{"compound": "Li4Sr4Bi3Sb (lithium strontium bismuth antimonide)", "space_group": "I4mm", "system": "+0.75% uniaxial deformation along [100]", "method": "DFT (PBEsol)", "remark": "doubtful", "mean electron mass [electron masses]": 0.15}
{"compound": "C32H22CuN8O4S4", "space_group": "P1", "system": "at 2 GPa", "method": "AK13", "remark": "doubtful", "mean electron mass [electron masses]": 3.37}
{"compound": "C14H14N4O6", "space_group": "P-1", "system": "external pressure of 4.5 GPa", "method": "GLLB-SC", "mean electron mass [electron masses]": 2.87}
{"compound": "3R-AgInO2", "system": "sheared by +3.6% between the [11-20] and [0001] axes", "method": "BLYP+D3", "mean electron mass [electron masses]": 0.28}
{"compound": "ordered CuAl0.5Ga0.5Se2", "space_group": "I-4", "method": "DFT (r2SCAN)", "mean electron mass [electron masses]": 0.12}
{"compound": "ScInPbBr6 (scandium indium lead bromide)", "space_group": "P312", "method": "DFT (PBEsol)", "mean electron mass [electron masses]": 2.89}
{"compound": "Sc3AlIn2F14 (scandium aluminum indium fluoride)", "space_group": "Imm2", "method": "DFT (PBEsol)", "mean electron mass [electron masses]": 3.54}
{"compound": "ScGa3C3", "space_group": "P63/mmc", "method": "SCAN+rVV10", "mean electron mass [electron masses]": 0.48}
{"compound": "ilmenite-type ZnSnO3", "space_group": "R-3", "method": "DFT (r2SCAN)", "mean electron mass [electron masses]": 0.22}
{"compound": "Kr", "space_group": "Fm-3m", "method": "DFT (LDA)", "mean electron mass [electron masses]": 0.51, "observed": "Kr (solid, Fm-3m): electron mass = 0.5 m_e (from Wannier series of methyl iodide impurity, impurity absorption spectra)"}
{"compound": "ordered Al0.5Ga0.5PTe2Se2", "space_group": "P1", "system": "+1% uniaxial deformation along [100]", "method": "TASK", "mean electron mass [electron masses]": 0.73}
{"compound": "MgLu2O4 (magnesium lutetium oxide)", "space_group": "Cmce", "method": "mBEEF", "mean electron mass [electron masses]": 0.38}